(11-20) F6FrOs surface [R-3], 4.0 Å slab by r2SCAN+D3(BJ)-ATM → electron affinity 4.95 eV